InZn2Sb2 [P-3m1], (11-20) surface, 8.6 Å film
functional: r2SCAN+SOC
remark: doubtful: it includes the strain energy of another functional's geometry
surface energy σ: 0.44 J/m²

ordered W0.5Mo0.5Si [P4mm], (110) surface, 8.9 Å film
functional: MS-PBEl
remark: doubtful: it includes the strain energy of another functional's geometry
surface energy σ: 2.37 J/m²

PdSrF6 [R-3m], (11-20) surface, 3.6 Å film
functional: HSE06
surface energy σ: 0.17 J/m²

ordered Ga0.4Al0.6As0.8Sb0.2 [Imm2], (010) surface, 8.2 Å film
functional: r2SCAN+SOC
remark: doubtful: it includes the strain energy of another functional's geometry
surface energy σ: 0.74 J/m²

YSc2Al [P4mm], (110) surface, 4.7 Å film
functional: PBEsol
surface energy σ: 1.19 J/m²

monoclinic scandium oxyfluoride, (010) surface, 5.1 Å film
functional: PBEsol
surface energy σ: 2.05 J/m²

Heusler SnNiRh2, (110) surface, 4.3 Å film
functional: optPBE-vdW
remark: doubtful: it includes the strain energy of another functional's geometry
surface energy σ: 1.42 J/m²

MnW2Ti [F-43m], (110) surface, 10.8 Å film
functional: rMS-RPBEl
remark: doubtful: it includes the strain energy of another functional's geometry
surface energy σ: 2.83 J/m²

Zn2Ni3La [Cmcm], (110) surface, 6.1 Å film
functional: r2SCAN
surface energy σ: 1.36 J/m²

In2GaPSb2 [I-4m2], (100) surface, 6.6 Å film
functional: PBEsol
surface energy σ: 0.55 J/m²

Pd2Mg [Pnma], (001) surface, 12.2 Å film
functional: PET-OMAD-S (machine-learned potential)
surface energy σ: 1.46 J/m²

Ga2YLa [P4/mmm], (110) surface, 10.2 Å film
functional: optB88-vdW
remark: doubtful: it includes the strain energy of another functional's geometry
surface energy σ: 1.06 J/m²

Au2TbSi2 [I4/mmm], (100) surface, 6.4 Å film
functional: PET-OMat-S (machine-learned potential)
surface energy σ: 1.07 J/m²

Y4AgAl3 [P4/mmm], (110) surface, 12.6 Å film
functional: PBEsol
surface energy σ: 1.22 J/m²

Nb2Ta9 [C2/m], (001) surface, 10.9 Å film
functional: HSE12
remark: doubtful: it includes the strain energy of another functional's geometry
surface energy σ: 3.03 J/m²

SnGaMg4 [P4/mmm], (101) surface, 15.2 Å film
functional: OFR2
remark: doubtful: it includes the strain energy of another functional's geometry
surface energy σ: 0.62 J/m²

CrTa4 [I4/m], (100) surface, 7.2 Å film
functional: HSE06
remark: doubtful: it includes the strain energy of another functional's geometry
surface energy σ: 3.27 J/m²

PdRu3Zr2Si3 [Amm2], (110) surface, 3.5 Å film
functional: HSE12
remark: doubtful: it includes the strain energy of another functional's geometry
surface energy σ: 2.41 J/m²

ZrNbN [P4/nmm], (100) surface, 9.9 Å film
functional: r2SCAN
surface energy σ: 2.34 J/m²

Ti2PtCuAl2 [P-6m2], (11-20) surface, 4.3 Å film
functional: EAM (force field)
surface energy σ: 1.24 J/m²

AuAlS2 [C2/c], (001) surface, 11.7 Å film
functional: PET-MAD-S 1.6 (machine-learned potential)
surface energy σ: 0.36 J/m²

AgCa5 [C2/m], (100) surface, 12.1 Å film
functional: PET-MAD-S 1.6 (machine-learned potential)
surface energy σ: 0.53 J/m²

double perovskite strontium yttrium tantalate, (010) surface, 8.8 Å film
functional: MACE-MPA-0 (machine-learned potential)
surface energy σ: 1.03 J/m²

lead iron tantalate [I4/m], (100) surface, 8.4 Å film
functional: r2SCAN
remark: not the ground state
surface energy σ: 1.09 J/m²